Simulation summary

* rocksalt GaN, (100)-oriented surface, GaN-terminated, with GaN beneath: r2SCAN surface energy 1.10 J/m²
* Nb2InC MAX phase (P63/mmc, hexagonal), (10-11)-oriented surface, terminated by half a plane of C, with In beneath: r2SCAN surface energy 2.00 J/m²
* Ti3W (P21/m, monoclinic), (20-3)-oriented surface, Ti3W-terminated, with Ti3W beneath: r2SCAN surface energy 2.23 J/m²
* Mg2Ni3P (R-3m, rhombohedral), (0001)-oriented surface, terminated by half a plane of P, with Mg beneath: r2SCAN surface energy 1.42 J/m²
* Y2CoB10 (Pbam, orthorhombic), (201)-oriented surface, terminated by 2 B, with B beneath: r2SCAN surface energy 1.88 J/m²
* NbP2S8 (P-4n2, tetragonal), (001)-oriented surface, S-terminated, with 2 S, P and S beneath: r2SCAN surface energy 0.17 J/m²
* La3Nb2N5Se2 (I4/mmm, tetragonal), (101)-oriented surface, terminated by half a plane of La, with N beneath: r2SCAN surface energy 1.07 J/m²
* BaTi4O9 (Pmmn), (001) surface, ending in 2 O over O: r2SCAN surface energy 0.62 J/m²
* YPdSi2 (Pnma), (210) surface, ending in Pd over Si: r2SCAN surface energy 1.14 J/m²
* Bi3GaS6 (Cmc21), (130) surface, ending in S over BiS: r²SCAN+rVV10 surface energy 0.47 J/m²
* calcite-type AlBO3 (R-3c, rhombohedral), (01-18)-oriented surface, O-terminated, with AlBO beneath: r2SCAN surface energy 1.37 J/m²
* NiSb2F8 (C2/c), (001) surface, ending in F over F: r²SCAN+U surface energy 0.27 J/m²
* thortveitite-type Y2Si2O7, (010)-oriented surface, Y-terminated, with 2 O beneath: r2SCAN surface energy 1.44 J/m²
* Ca2HfS4 (Cmmm, orthorhombic), (010)-oriented surface, terminated by half a plane of HfS2, with S beneath: r2SCAN surface energy 0.53 J/m²
* ScCrN2 (R-3m), (10-11) surface, ending in half a plane of N over half a plane of Cr, half a plane of N and Sc: r2SCAN surface energy 2.92 J/m²
* W5Si3 (I4/mcm), (101) surface, ending in W over Si: r2SCAN surface energy 2.32 J/m²
* L12 HfAl3, (110)-oriented surface, terminated by half a plane of HfAl, with 2 Al beneath: r2SCAN surface energy 1.46 J/m²
* Sc6MoO12 (R-3), (10-11) surface, ending in 2 O over Sc: r2SCAN surface energy 1.43 J/m²
* NaMnZr2F11 (C2/m, monoclinic), (100)-oriented surface, terminated by half a plane of F, with F beneath: r²SCAN+U surface energy 0.34 J/m²
* Ca2SnSe3 (P-3m1), (10-12) surface, ending in Ca2SnSe3 over Ca2SnSe3: r²SCAN+rVV10 surface energy 0.46 J/m²
* ordered Ba0.5Sr0.5Mg (Fm-3m, cubic), (111)-oriented surface, terminated by half a plane of Sr, with Mg beneath: r2SCAN surface energy 0.59 J/m²
* ScGa2 (Imma), (001) surface, ending in 2 Ga over Sc: r2SCAN surface energy 1.35 J/m²
* Y2Ru2Si2C (C2/m, monoclinic), (100)-oriented surface, terminated by half a plane of C, with Y beneath: r2SCAN surface energy 1.90 J/m²
* monoclinic SrIrO3, (010)-oriented surface, terminated by half a plane of SrIrO, with 2 O beneath: r2SCAN surface energy 1.05 J/m²
* MgZn3Se4 (I-42m), (102) surface, ending in MgZn3Se4 over MgZn3Se4: r2SCAN surface energy 0.45 J/m²
* MgZn2-type TbTc2, (0001)-oriented surface, terminated by half a plane of Tc, with Tb beneath: r2SCAN surface energy 1.81 J/m²
* RbGaCr2O8 (C2/m, monoclinic), (11-2)-oriented surface, O-terminated, with O and 2 O beneath: r2SCAN surface energy 0.29 J/m²
* wurtzite-derived BeSiN2, (110)-oriented surface, BeN-terminated, with BeN and SiN beneath: r2SCAN surface energy 3.41 J/m²
* BaCuSi2P3 (P21/m, monoclinic), (001)-oriented surface, Ba-terminated, with 2 P beneath: r2SCAN surface energy 0.63 J/m²
* ordered Hf0.5Ti0.5N (P4/mmm, tetragonal), (100)-oriented surface, terminated by half a plane of HfN, with TiN beneath: r2SCAN surface energy 2.18 J/m²
* Ba2Y3Si2O8F5 (Pba2), (100) surface, ending in F over O: r2SCAN surface energy 1.13 J/m²
* EuNiSi2 (Cmcm, orthorhombic), (110)-oriented surface, Eu-terminated, with Si beneath: r2SCAN surface energy 1.28 J/m²